Computed values

- AlBaGeH in P3m1, under an applied pressure of 8 GPa: PBE+D3(BJ) calculated energy band gap 0.7 eV